- orthorhombic barium calcium zinc phosphide (BaCaZnP2) [Cmc21, orthorhombic]: r2SCAN+rVV10 stiffness matrix element C11 120 GPa, stiffness matrix element C12 41.4 GPa, stiffness matrix element C13 27.8 GPa, stiffness matrix element C22 103 GPa, stiffness matrix element C23 35.7 GPa, stiffness matrix element C33 70.5 GPa
- rhombohedral La6RuRh2Pt intermetallic [R3, rhombohedral]: r²SCAN stiffness matrix element C15 -2.3 GPa
- monoclinic Cr1 O6 Se2 [P21/c, monoclinic]: r2SCAN+U stiffness matrix element C11 138 GPa, stiffness matrix element C12 28.2 GPa, stiffness matrix element C13 18.6 GPa, stiffness matrix element C22 33.4 GPa, stiffness matrix element C23 27.0 GPa, stiffness matrix element C33 53.7 GPa
- orthorhombic F1 O1 Sb1 [Pbca, orthorhombic]: r2SCAN+rVV10 stiffness matrix element C11 45.5 GPa, stiffness matrix element C12 11.1 GPa, stiffness matrix element C13 20.6 GPa, stiffness matrix element C22 42.1 GPa, stiffness matrix element C23 29.0 GPa, stiffness matrix element C33 75.8 GPa
- triclinic Y13Mg2 intermetallic [P-1, triclinic]: r²SCAN stiffness matrix element C11 69.7 GPa, stiffness matrix element C12 25.8 GPa, stiffness matrix element C13 20.8 GPa, stiffness matrix element C22 77.2 GPa, stiffness matrix element C23 20.4 GPa, stiffness matrix element C33 77.6 GPa
- trigonal lanthanum zirconium nickel germanide (LaZrNi2Ge2) [P-3m1, trigonal]: r²SCAN stiffness matrix element C11 225 GPa, stiffness matrix element C12 78.9 GPa, stiffness matrix element C13 71.4 GPa, stiffness matrix element C33 165 GPa, stiffness matrix element C44 57.0 GPa, stiffness matrix element C14 15.3 GPa
- C10H5IO3 [P-1]: r2SCAN+rVV10 stiffness matrix element C44 2.8 GPa, stiffness matrix element C55 9.9 GPa, stiffness matrix element C66 4.7 GPa, stiffness matrix element C14 1.3 GPa, stiffness matrix element C15 0.3 GPa, stiffness matrix element C16 -2.4 GPa
- CaPd3O6 [Cmmm]: r²SCAN stiffness matrix element C11 353 GPa, stiffness matrix element C12 157 GPa, stiffness matrix element C13 101 GPa, stiffness matrix element C22 318 GPa, stiffness matrix element C23 125 GPa, stiffness matrix element C33 267 GPa
- HoB12 [Fm-3m]: r²SCAN stiffness matrix element C11 445 GPa, stiffness matrix element C12 116 GPa, stiffness matrix element C44 252 GPa
- orthorhombic lanthanum gallium silicide (La2GaSi2) [Immm, orthorhombic]: r²SCAN stiffness matrix element C44 45.1 GPa, stiffness matrix element C55 64.7 GPa, stiffness matrix element C66 29.3 GPa
- monoclinic calcium manganese oxide (CaMn4O8) [C2/m, monoclinic]: r2SCAN+U stiffness matrix element C44 23.8 GPa, stiffness matrix element C55 24.7 GPa, stiffness matrix element C66 82.6 GPa, stiffness matrix element C15 -9.3 GPa, stiffness matrix element C25 5.0 GPa, stiffness matrix element C35 8.3 GPa
- Nb9WO25 [C2]: r2SCAN+U stiffness matrix element C44 49.2 GPa, stiffness matrix element C55 83.9 GPa, stiffness matrix element C66 49.9 GPa, stiffness matrix element C15 48.4 GPa, stiffness matrix element C25 0.2 GPa, stiffness matrix element C35 -49.1 GPa
- orthorhombic gallium aluminum germanide (GaAl14Ge) [Amm2, orthorhombic]: r²SCAN stiffness matrix element C44 27.3 GPa, stiffness matrix element C55 22.0 GPa, stiffness matrix element C66 22.3 GPa
- tetragonal Y2Cu3AuGa4 intermetallic [P-4m2, tetragonal]: r²SCAN stiffness matrix element C11 156 GPa, stiffness matrix element C12 55.9 GPa, stiffness matrix element C13 97.6 GPa, stiffness matrix element C33 143 GPa, stiffness matrix element C44 50.1 GPa, stiffness matrix element C66 37.7 GPa
- monoclinic K1 Mn1 O12 P4 [C2/m, monoclinic]: r2SCAN+U (remark: elastically unstable) stiffness matrix element C44 8.0 GPa, stiffness matrix element C55 34.8 GPa, stiffness matrix element C66 5.5 GPa, stiffness matrix element C15 20.0 GPa, stiffness matrix element C25 6.4 GPa, stiffness matrix element C35 1.5 GPa
- tetragonal rubidium uranium oxide (Rb2UO4) [I4/mmm, tetragonal]: r²SCAN stiffness matrix element C11 158 GPa, stiffness matrix element C12 26.3 GPa, stiffness matrix element C13 27.2 GPa, stiffness matrix element C33 79.3 GPa, stiffness matrix element C44 12.0 GPa, stiffness matrix element C66 35.4 GPa